DFT results

In3Ga3AlAs7 [P1], neutral As-on-In antisite (site 2 of 3), 28-atom cell, from the pure elements
functional: hybrid DFT (HSE06)
E_form: 2.0 eV

monoclinic ZnAl4O7 [C2/c], neutral interstitial hydrogen (H_i), 48-atom cell, from the pure elements
functional: TM
remark: doubtful: it includes the strain energy of another functional's geometry
E_form: 2.6 eV

tetragonal In4NPAs2 [P-42m], neutral indium monovacancy (V_In), 32-atom cell, from the pure elements
functional: r2SCAN+D3(BJ)-ATM
E_form: 3.6 eV

NaCaYF6 [P3], neutral F interstitial, 27-atom cell, from the pure elements
functional: DFT (r2SCAN)
remark: doubtful: it includes the strain energy of another functional's geometry
E_form: 0.8 eV

tetragonal Sr2Pt4Ga3Sb [P-4m2], neutral antimony on the gallium site (Sb_Ga) (5-fold site), 30-atom cell, from the pure elements
functional: SOGGA
remark: doubtful: it includes the strain energy of another functional's geometry
E_form: 0.0 eV

monoclinic ordered MoP0.75As1.25 [Cm], neutral arsenic monovacancy (V_As) (site 5 of 5), 36-atom cell, from the pure elements
functional: DFT-PBEsol
E_form: 2.2 eV

trigonal ordered PtSe1.5Te0.5 [P3m1], neutral platinum on the tellurium site (Pt_Te) (site 2 of 2), 36-atom cell, from the pure elements
functional: HSE06+D3(BJ)
remark: doubtful: it includes the strain energy of another functional's geometry
E_form: 1.3 eV

triclinic Ga5AlP2Sb4 [P1], neutral gallium monovacancy (V_Ga) (site 2 of 3), 24-atom cell, from the pure elements
functional: PET-OMat-S (machine-learned potential)
E_form: 2.5 eV

orthorhombic Sc4CSe3 [Cmmm], neutral scandium monovacancy (V_Sc) (12-fold site), 32-atom cell, from the pure elements
functional: hybrid DFT (HSE06)
remark: doubtful: it includes the strain energy of another functional's geometry
E_form: 1.8 eV

tetragonal La2Rh4AuAs3 [P-4m2], neutral rhodium monovacancy (V_Rh) (site 3 of 3), 30-atom cell, from the pure elements
functional: DFT-PBEsol
E_form: -0.4 eV

Ra2CaSeO6 [Fm-3m], neutral O vacancy, 40-atom cell, from the pure elements
functional: DFT-PBEsol
remark: doubtful: the cell isn't fully relaxed
E_form: 2.9 eV

trigonal Y2H2BrI3 [P3m1], neutral interstitial lithium (Li_i), 32-atom cell, from the pure elements
functional: vdW-DF-cx
E_form: 0.5 eV

Sr2Al7Si [P-4m2], neutral Sr interstitial, 40-atom cell, from the pure elements
functional: PET-OMat-S (machine-learned potential)
E_form: 3.4 eV

tetragonal Ti2MoAl [P4/mmm], neutral aluminum on the titanium site (Al_Ti), 32-atom cell, from the pure elements
functional: MS-B86bl
remark: doubtful: it includes the strain energy of another functional's geometry
E_form: 0.4 eV

monoclinic CdHg3Zn2S6 [Cm], neutral cadmium on the zinc site (Cd_Zn) (site 1 of 2), 36-atom cell, from the pure elements
functional: DFT (LDA)
E_form: 0.1 eV

rhombohedral Mg2VIn3S8 [R-3m], neutral vanadium self-interstitial, 28-atom cell, from the pure elements
functional: GAM
remark: doubtful: it includes the strain energy of another functional's geometry
E_form: 1.1 eV